Relaxed structures from a DFT study of Na on Cd's site at the perfect screw dislocation in CdTe (F-43m)

They can include metastable forms and reference structures, such as a clean host or a free molecule. Learned potentials proposed many of the starting structures, and made any amorphous part.

The defect in the dipole's cell (Cd287NaTe288, charge +1), relaxed in r2SCAN:
576
Lattice="24.4714 -22.6404 2.3182 23.7863 22.6404 -2.3204 0 0 18.5481" pbc="T T T"
Cd 16.931 11.759 -0.854
Cd 33.032 11.84 -0.894
Cd 30.353 8.055 -0.781
Te 16.917 14.586 -0.8
Te 27.679 7.096 -0.658
Cd 22.299 7.982 -0.66
Te 22.301 10.819 -0.671
Te 30.353 10.893 -0.72
Cd 24.971 11.786 -0.627
Te 24.959 14.621 -0.479
Cd 19.579 15.531 -0.546
Cd 27.628 15.588 -0.521
Te 19.526 18.351 -0.217
Te 27.573 18.419 -0.235
Cd 22.179 19.317 -0.163
Te 2.272 -0.474 0.24
Cd 4.928 0.508 0.288
Cd 45.085 0.392 0.367
Cd 14.452 -3.307 0.486
Te 42.43 -0.592 0.548
Te 10.297 -0.44 0.513
Te 4.899 3.336 0.553
Cd 7.562 4.293 0.75
Cd 35.998 -6.954 0.809
Cd 39.767 4.191 0.826
Te 7.57 7.128 0.799
Te 39.739 7.036 1.002
Cd 37.111 0.411 1.052
Te 37.087 3.256 1.08
Cd 10.253 8.042 1.067
Cd 12.918 11.883 1.094
Te 12.944 3.25 1.285
Te 15.604 7.033 1.326
Cd 34.383 8.031 1.261
Cd 11.915 -6.968 1.41
Cd 12.916 0.414 1.401
Te 34.371 10.873 1.4
Cd 15.623 4.192 1.524
Te 31.703 7.11 1.522
Cd 18.282 7.965 1.533
Te 18.283 10.8 1.468
Te 9.245 -7.958 1.614
Cd 31.715 4.273 1.579
Cd 20.952 11.757 1.644
Cd 28.999 11.823 1.612
Te 11.933 -4.13 1.728
Te 20.994 3.254 1.725
Te 23.656 7.057 1.663
Cd 26.327 8.024 1.661
Te 26.327 10.861 1.684
Na 38.491 -3.153 1.781
Te 34.455 -0.458 1.814
Te 29.044 3.324 1.767
Cd 23.663 4.222 1.794
Te 20.941 14.59 1.768
Te 28.99 14.66 1.778
Te 18.357 -0.558 1.855
Cd 23.605 15.555 1.85
Cd 6.447 -3.236 1.981
Cd 21.019 0.421 1.981
Cd 29.091 0.496 2.031
Te 26.424 -0.472 2.081
Te 23.549 18.384 2.138
Cd 26.21 19.359 2.107
Te 23.894 -4.259 2.485
Cd 18.526 -3.345 2.522
Cd 26.558 -3.287 2.511
Te 31.954 -4.198 2.646
Te 46.51 -0.512 2.64
Te 6.279 -0.446 2.589
Cd 0.911 0.467 2.577
Cd 34.632 -3.241 2.656
Cd 23.99 -18.428 2.847
Te 29.331 -7.982 2.839
Cd 23.955 -7.088 2.777
Te 15.872 -4.294 2.81
Cd 8.924 0.536 2.834
Te 21.326 -19.404 2.927
Te 26.666 -11.779 2.946
Te 21.288 -8.052 2.858
Cd 41.054 0.408 2.941
Te 23.993 -15.588 2.974
Cd 26.661 -14.619 2.975
Cd 21.299 -10.889 2.988
Cd 29.339 -10.818 3.018
Cd 32.011 -7.034 2.964
Cd 18.63 -14.674 3.108
Cd 15.92 -7.117 3.114
Te 41.113 3.26 3.127
Te 8.92 3.36 3.079
Te 18.627 -11.835 3.161
Te 34.725 -11.758 3.226
Te 37.39 -7.922 3.191
Cd 38.401 8.01 3.343
Te 38.421 -0.504 3.352
Cd 35.742 4.229 3.426
Te 11.592 7.067 3.409
Te 14.25 10.863 3.44
Cd 13.257 -10.816 3.517
Cd 11.593 4.224 3.569
Te 35.724 7.075 3.559
Cd 14.263 8.022 3.615
Te 13.253 -7.974 3.685
Cd 33.034 11.842 3.741
Cd 40.052 -7.006 3.819
Te 14.308 -0.654 3.847
Cd 16.933 11.755 3.772
Te 16.931 14.584 3.813
Te 16.959 3.213 3.868
Te 33.069 3.339 3.887
Te 19.63 7.017 3.863
Cd 30.356 8.055 3.85
Te 30.355 10.893 3.914
Cd 7.88 -7.03 3.958
Cd 19.629 4.179 4.024
Te 27.682 7.097 3.976
Cd 22.301 7.983 3.974
Te 22.304 10.82 3.962
Cd 24.974 11.787 4.007
Cd 16.952 0.365 4.126
Cd 33.107 0.508 4.134
Te 25.022 3.296 4.123
Cd 27.691 4.262 4.08
Cd 19.593 15.517 4.096
Cd 27.632 15.59 4.115
Te 40.086 -4.218 4.172
Cd 10.457 -3.181 4.177
Te 24.963 14.622 4.155
Te 7.814 -4.189 4.261
Te 22.395 -0.507 4.327
Te 30.443 -0.45 4.366
Cd 25.06 0.466 4.375
Te 27.572 18.421 4.401
Cd 42.706 -3.363 4.503
Te 19.591 18.336 4.473
Cd 22.234 19.329 4.494
Te 27.93 -4.217 4.849
Cd 22.541 -3.319 4.785
Te 19.882 -4.291 4.854
Cd 30.602 -3.248 4.935
Te 2.275 -0.469 4.875
Cd 4.931 0.511 4.924
Cd 45.16 0.437 4.995
Te 25.311 -8.01 5.105
Cd 27.983 -7.048 5.142
Te 36.101 -4.096 5.143
Cd 14.451 -3.306 5.122
Te 10.297 -0.439 5.149
Te 25.357 -19.341 5.153
Cd 28.021 -18.369 5.192
Cd 19.941 -7.118 5.174
Te 42.517 -0.556 5.16
Te 4.9 3.339 5.19
Cd 19.996 -18.438 5.263
Te 28.022 -15.533 5.294
Cd 22.655 -14.646 5.298
Te 22.653 -11.808 5.304
Te 30.703 -11.734 5.348
Cd 25.324 -10.847 5.259
Te 33.389 -7.945 5.308
Te 19.984 -15.599 5.414
Cd 30.693 -14.572 5.422
Te 17.274 -8.058 5.425
Cd 7.564 4.296 5.386
Te 7.569 7.13 5.435
Cd 17.28 -10.895 5.49
Cd 33.384 -10.786 5.517
Cd 36.06 -6.927 5.477
Cd 39.777 4.223 5.469
Te 39.748 7.064 5.644
Cd 37.095 0.553 5.661
Cd 10.252 8.04 5.702
Cd 12.917 11.848 5.734
Te 14.599 -11.788 5.809
Te 37.075 3.368 5.762
Te 12.944 3.251 5.92
Cd 34.383 8.038 5.901
Cd 11.915 -6.967 6.046
Cd 12.916 0.415 6.037
Te 15.603 7.034 5.956
Te 34.37 10.88 6.039
Te 18.284 10.797 6.097
Te 9.245 -7.956 6.249
Cd 15.624 4.193 6.158
Cd 31.712 4.283 6.21
Te 31.702 7.119 6.159
Cd 18.282 7.962 6.166
Cd 29.002 11.822 6.247
Te 23.657 7.058 6.298
Cd 26.329 8.023 6.295
Te 26.329 10.86 6.319
Cd 20.956 11.745 6.281
Te 11.931 -4.129 6.364
Cd 38.663 -3.282 6.433
Te 20.994 3.253 6.359
Te 29.041 3.33 6.402
Cd 23.663 4.223 6.429
Te 20.95 14.578 6.41
Te 28.992 14.66 6.414
Te 18.355 -0.558 6.49
Te 34.469 -0.4 6.476
Cd 23.613 15.549 6.487
Cd 6.448 -3.237 6.617
Cd 21.017 0.421 6.615
Te 26.418 -0.469 6.714
Cd 29.081 0.502 6.661
Te 23.567 18.376 6.798
Cd 26.224 19.357 6.752
Te 23.899 -4.254 7.119
Cd 26.564 -3.284 7.141
Cd 18.522 -3.344 7.156
Te 6.278 -0.446 7.226
Cd 0.93 0.475 7.221
Te 31.978 -4.179 7.286
Cd 34.632 -3.163 7.344
Te 46.53 -0.504 7.284
Cd 23.959 -7.083 7.414
Te 15.87 -4.293 7.446
Cd 24.015 -18.405 7.485
Te 21.293 -8.045 7.495
Te 29.348 -7.968 7.476
Cd 41.086 0.359 7.505
Cd 8.923 0.534 7.471
Te 21.349 -19.37 7.564
Te 24.006 -15.569 7.611
Cd 26.676 -14.605 7.612
Te 26.679 -11.766 7.582
Cd 21.306 -10.882 7.626
Cd 32.03 -7.019 7.604
Cd 18.642 -14.66 7.747
Cd 29.352 -10.806 7.654
Te 8.919 3.358 7.715
Te 18.633 -11.822 7.8
Cd 15.92 -7.116 7.751
Te 38.442 -0.655 7.817
Te 41.098 3.213 7.753
Te 34.718 -11.759 7.861
Te 37.388 -7.953 7.852
Te 11.591 7.063 8.045
Cd 38.403 8.018 7.987
Cd 35.713 4.277 8.109
Te 14.253 10.847 8.081
Cd 13.258 -10.813 8.155
Cd 11.591 4.221 8.205
Te 35.717 7.109 8.216
Te 13.252 -7.97 8.323
Cd 14.265 8.007 8.253
Cd 40.062 -7.104 8.441
Cd 16.936 11.736 8.405
Cd 33.034 11.842 8.382
Te 16.937 14.568 8.448
Te 14.307 -0.655 8.483
Te 16.958 3.211 8.503
Te 33.048 3.362 8.535
Te 19.632 7.009 8.494
Cd 30.354 8.058 8.489
Cd 7.882 -7.03 8.595
Te 27.68 7.1 8.613
Cd 22.302 7.976 8.612
Te 22.307 10.813 8.601
Te 30.354 10.896 8.553
Cd 24.977 11.781 8.645
Cd 19.63 4.171 8.66
Cd 27.687 4.265 8.715
Cd 19.6 15.515 8.73
Te 40.013 -4.288 8.789
Cd 10.457 -3.182 8.814
Cd 16.951 0.362 8.764
Cd 33.069 0.534 8.773
Te 25.018 3.298 8.759
Te 24.967 14.616 8.794
Cd 27.634 15.585 8.752
Te 7.814 -4.19 8.897
Te 22.389 -0.506 8.962
Te 30.419 -0.445 9.002
Cd 25.053 0.468 9.009
Te 27.579 18.415 9.046
Cd 42.662 -3.349 9.097
Te 19.543 18.336 9.08
Cd 22.197 19.317 9.127
Cd 22.533 -3.317 9.413
Te 19.876 -4.291 9.489
Te 27.926 -4.218 9.481
Te 2.278 -0.472 9.52
Cd 30.596 -3.243 9.564
Cd 45.145 0.418 9.63
Cd 4.934 0.509 9.565
Te 25.312 -8.013 9.741
Te 25.364 -19.336 9.793
Cd 28.028 -18.366 9.832
Cd 19.939 -7.117 9.809
Cd 27.983 -7.049 9.776
Te 36.067 -4.117 9.809
Cd 14.451 -3.307 9.76
Te 42.486 -0.564 9.783
Te 10.295 -0.441 9.786
Te 4.899 3.336 9.829
Cd 19.978 -18.459 9.9
Te 28.024 -15.531 9.933
Cd 22.649 -14.655 9.936
Te 22.652 -11.814 9.941
Cd 25.322 -10.851 9.895
Te 30.702 -11.735 9.987
Te 33.384 -7.951 9.952
Cd 7.563 4.29 10.024
Te 19.978 -15.616 10.051
Cd 30.695 -14.573 10.06
Cd 17.281 -10.892 10.13
Te 17.273 -8.056 10.062
Cd 36.057 -6.954 10.136
Cd 39.762 4.186 10.094
Te 7.566 7.124 10.073
Cd 33.383 -10.793 10.158
Cd 37.072 0.412 10.236
Te 39.738 7.029 10.277
Cd 10.249 8.029 10.34
Te 37.08 3.252 10.357
Cd 12.915 11.823 10.376
Te 14.599 -11.781 10.45
Te 12.942 3.247 10.557
Te 15.603 7.023 10.594
Cd 34.375 8.048 10.562
Cd 11.915 -6.967 10.685
Cd 12.915 0.411 10.675
Te 18.291 10.777 10.725
Te 34.368 10.887 10.686
Cd 15.623 4.183 10.796
Te 31.694 7.127 10.804
Cd 18.286 7.943 10.801
Te 9.245 -7.956 10.888
Cd 31.694 4.293 10.86
Te 23.655 7.055 10.938
Cd 26.327 8.02 10.936
Cd 20.956 11.744 10.917
Cd 29 11.82 10.887
Te 11.932 -4.129 11.002
Te 20.992 3.254 11
Te 29.028 3.334 11.042
Te 26.327 10.857 10.96
Te 20.951 14.576 11.044
Cd 38.58 -3.302 11.093
Te 18.355 -0.558 11.13
Te 34.437 -0.441 11.09
Cd 23.663 4.219 11.07
Te 28.991 14.657 11.054
Cd 23.614 15.547 11.123
Cd 6.452 -3.24 11.256
Te 26.404 -0.471 11.349
Cd 21.018 0.421 11.257
Cd 29.063 0.507 11.3
Te 23.551 18.373 11.425
Cd 26.21 19.353 11.386
Te 23.877 -4.263 11.749
Cd 18.525 -3.345 11.796
Cd 26.537 -3.287 11.761
Te 31.946 -4.195 11.92
Te 6.277 -0.45 11.867
Te 46.51 -0.515 11.924
Cd 0.913 0.463 11.859
Cd 23.95 -7.092 12.046
Cd 34.598 -3.194 12.014
Cd 24.003 -18.416 12.121
Te 21.284 -8.055 12.13
Te 29.337 -7.978 12.113
Te 15.871 -4.294 12.085
Cd 41.073 0.345 12.149
Cd 8.922 0.529 12.11
Te 21.336 -19.387 12.2
Te 23.998 -15.579 12.249
Cd 26.668 -14.614 12.25
Te 26.671 -11.775 12.22
Cd 32.017 -7.033 12.248
Cd 21.297 -10.893 12.261
Cd 29.344 -10.816 12.292
Cd 18.629 -14.679 12.382
Te 18.626 -11.839 12.435
Cd 15.92 -7.116 12.391
Te 38.429 -0.673 12.444
Te 41.087 3.199 12.387
Te 8.916 3.352 12.353
Te 34.714 -11.77 12.5
Te 37.385 -7.979 12.497
Cd 38.397 7.996 12.62
Cd 35.735 4.204 12.711
Te 11.587 7.052 12.682
Te 14.251 10.827 12.72
Cd 13.257 -10.812 12.798
Cd 11.59 4.211 12.843
Te 35.723 7.051 12.841
Cd 14.262 7.991 12.892
Te 13.252 -7.97 12.963
Cd 16.941 11.696 13.036
Cd 33.029 11.846 13.027
Cd 40.057 -7.128 13.075
Te 14.308 -0.654 13.122
Te 16.958 3.211 13.144
Te 19.626 7.015 13.142
Cd 30.348 8.058 13.135
Te 16.956 14.521 13.054
Cd 7.88 -7.032 13.234
Te 33.051 3.348 13.164
Te 22.301 10.815 13.241
Te 30.351 10.896 13.194
Cd 19.629 4.176 13.301
Te 27.676 7.096 13.255
Cd 22.299 7.977 13.251
Cd 24.972 11.781 13.283
Te 39.999 -4.316 13.378
Cd 16.952 0.363 13.403
Cd 33.066 0.524 13.402
Te 25.016 3.292 13.401
Cd 27.684 4.261 13.363
Te 24.962 14.616 13.434
Cd 19.597 15.518 13.365
Cd 27.63 15.585 13.39
Te 7.816 -4.192 13.537
Cd 10.459 -3.182 13.453
Te 22.391 -0.51 13.604
Te 30.408 -0.447 13.63
Cd 42.644 -3.363 13.734
Cd 25.056 0.462 13.656
Te 19.533 18.333 13.712
Te 27.573 18.416 13.678
Cd 22.183 19.313 13.758
Te 19.878 -4.296 14.128
Te 27.873 -4.233 14.106
Cd 22.537 -3.322 14.058
Cd 30.527 -3.248 14.168
Te 2.265 -0.477 14.159
Cd 4.922 0.502 14.202
Cd 45.123 0.406 14.272
Te 25.352 -19.346 14.43
Te 25.294 -8.025 14.376
Cd 19.937 -7.123 14.447
Cd 27.964 -7.063 14.409
Te 36.053 -4.134 14.436
Cd 14.453 -3.306 14.398
Te 42.464 -0.578 14.429
Te 10.297 -0.441 14.424
Cd 19.969 -18.471 14.537
Cd 28.017 -18.376 14.469
Cd 25.311 -10.862 14.532
Te 4.892 3.329 14.466
Te 28.016 -15.54 14.57
Cd 22.638 -14.665 14.573
Te 22.641 -11.825 14.578
Te 30.695 -11.746 14.624
Te 33.378 -7.964 14.589
Te 19.968 -15.629 14.687
Cd 30.688 -14.583 14.698
Te 17.271 -8.066 14.699
Cd 39.756 4.168 14.736
Cd 7.557 4.282 14.661
Te 7.56 7.115 14.71
Cd 17.277 -10.904 14.766
Cd 33.376 -10.804 14.796
Cd 36.055 -6.97 14.78
Cd 37.049 0.366 14.916
Te 39.733 7.014 14.913
Te 37.079 3.213 14.992
Cd 10.244 8.017 14.977
Cd 12.905 11.808 15.011
Te 14.596 -11.801 15.085
Te 12.943 3.248 15.197
Te 15.602 7.029 15.239
Cd 34.383 8.025 15.179
Cd 11.915 -6.966 15.324
Cd 12.917 0.411 15.314
Te 34.37 10.868 15.316
Cd 15.623 4.188 15.436
Te 31.699 7.115 15.438
Cd 18.281 7.962 15.448
Te 18.277 10.796 15.387
Te 9.244 -7.953 15.529
Cd 31.705 4.279 15.498
Cd 28.996 11.822 15.526
Te 11.933 -4.129 15.641
Te 20.992 3.252 15.638
Te 23.653 7.055 15.576
Cd 26.324 8.022 15.575
Te 26.324 10.859 15.598
Cd 20.95 11.748 15.555
Cd 38.589 -3.392 15.741
Te 34.41 -0.497 15.705
Te 29.037 3.323 15.682
Cd 23.662 4.22 15.709
Te 20.939 14.58 15.685
Te 28.989 14.66 15.692
Te 18.356 -0.56 15.767
Cd 23.603 15.549 15.761
Cd 6.448 -3.24 15.892
Cd 21.018 0.419 15.895
Te 26.416 -0.476 15.993
Cd 29.08 0.494 15.95
Cd 26.208 19.353 16.02
Te 23.549 18.376 16.055
Te 23.886 -4.264 16.395
Cd 18.525 -3.347 16.434
Cd 26.55 -3.291 16.421
Te 31.844 -4.229 16.516
Te 6.277 -0.449 16.501
Cd 0.895 0.457 16.498
Cd 34.492 -3.28 16.617
Te 46.492 -0.52 16.567
Te 29.308 -7.999 16.746
Cd 23.949 -7.094 16.687
Te 15.872 -4.296 16.722
Cd 8.922 0.532 16.746
Te 21.325 -19.398 16.838
Cd 23.992 -18.427 16.758
Te 21.283 -8.059 16.769
Cd 41.05 0.332 16.809
Te 23.988 -15.59 16.886
Cd 26.658 -14.626 16.886
Te 26.657 -11.788 16.856
Cd 21.294 -10.897 16.899
Cd 29.329 -10.834 16.928
Cd 31.986 -7.057 16.875
Cd 18.623 -14.688 17.02
Cd 15.919 -7.12 17.026
Te 41.085 3.192 17.03
Te 8.918 3.356 16.991
Te 18.622 -11.847 17.073
Te 34.705 -11.786 17.136
Te 37.387 -8.005 17.126
Te 38.423 -0.714 17.117
Cd 35.739 4.207 17.335
Te 11.59 7.061 17.322
Cd 38.399 7.998 17.253
Cd 13.255 -10.819 17.429
Te 14.251 10.85 17.365
Cd 11.591 4.219 17.481
Te 35.724 7.053 17.471
Cd 14.263 8.012 17.534
Te 13.252 -7.976 17.598
Cd 40.086 -7.173 17.67
Te 14.308 -0.655 17.759
Te 16.958 3.212 17.781
Te 33.064 3.331 17.798
Te 19.628 7.016 17.778
Cd 7.878 -7.029 17.873
Cd 19.629 4.177 17.938
Te 39.972 -4.412 17.982
Cd 16.953 0.364 18.039
Cd 33.102 0.5 18.034
Te 25.02 3.293 18.037
Cd 27.69 4.261 17.997
Cd 10.458 -3.181 18.09
Te 7.814 -4.189 18.174
Te 22.395 -0.509 18.241
Te 30.437 -0.459 18.277
Cd 25.06 0.463 18.293
Cd 42.56 -3.389 18.353
Cd 22.539 -3.321 18.697
Te 19.88 -4.294 18.766
Te 27.908 -4.226 18.762
Cd 30.582 -3.26 18.846
Te 35.947 -4.166 18.918
Te 25.299 -8.022 19.016
Te 25.347 -19.351 19.066
Cd 28.012 -18.382 19.106
Cd 19.938 -7.121 19.084
Cd 27.97 -7.057 19.052
Cd 19.965 -18.474 19.177
Te 28.01 -15.547 19.207
Cd 22.637 -14.666 19.211
Te 22.642 -11.825 19.215
Cd 25.312 -10.86 19.171
Te 33.343 -7.994 19.215
Te 19.968 -15.631 19.325
Cd 30.681 -14.593 19.336
Te 30.682 -11.758 19.26
Te 17.272 -8.064 19.335
Cd 17.277 -10.901 19.401
Cd 33.363 -10.826 19.433
Te 14.597 -11.799 19.72
